First-principles data

r2SCAN meta-GGA run on MgAl2Ge2(0001) [P-3m1] finished: surface energy = 0.6 J m-2
r2SCAN+rVV10 run on BC18O2F15(012) [P-1] finished: surface energy = 0.1 J m-2
r2SCAN+rVV10 run on PdF4 [Fdd2], (101) surface (remark: may be polar) finished: surface energy = 0.6 J m-2
r2SCAN meta-GGA run on TiTaWC3(10-12) [P3m1] finished: surface energy = 1.5 J m-2
DFT (PBEsol) run on YPt4Zn(111) [F-43m] finished: surface energy = 1.6 J m-2
r2SCAN meta-GGA run on Ti4Re2OsPd(110) [P4/mmm] finished: surface energy = 2.7 J m-2
r2SCAN meta-GGA run on BaF2(10-10) [P-62m] finished: surface energy = 0.6 J m-2; vs experiment: BaF2 (Fm-3m): surface energy 0.28 J/m² (experimental)
r2SCAN+rVV10 run on LiInI2(001) [I-42d] (remark: perhaps lowered by a distortion) finished: surface energy = 0.2 J m-2